{"formula": "La7B", "sg": "P2/m", "xc": "r2SCAN", "formation energy [eV per atom]": -0.1}
{"formula": "LiZnGaN2", "sg": "P63mc", "xc": "HSE06", "theoretical least direct gap [eV]": 1.49}
{"formula": "Cu3GeSi2O9", "sg": "P-1", "xc": "r2SCAN+U", "formation energy [eV per atom]": -1.9}
{"formula": "YNiTiS5", "sg": "R3", "xc": "r2SCAN+rVV10", "theoretical band gap [eV]": 0.0}
{"formula": "monoclinic N2O4", "sg": "P21/c", "case": "(100) surface", "xc": "r2SCAN+rVV10", "ionization potential [eV]": 7.8}
{"formula": "TeS5", "sg": "C2", "xc": "r2SCAN+rVV10", "formation energy [eV per atom]": 0.0}
{"formula": "Li3MgNiZn3P4", "sg": "P-43m", "xc": "r2SCAN", "remark": "the magnetic order is undecided", "largest atomic moment [μB]": 0.61, "magnetisation [T]": 0.00, "size of the spin polarisation at Fermi level [%]": 0.00, "lead of parallel spins over the best other order [meV per magnetic atom]": -4}
{"formula": "zircon-type HfSiO4", "xc": "PBE0", "theoretical band gap [eV]": 8.0, "lab value": "HfSiO4 (amorphous): band gap = 6.0 eV"}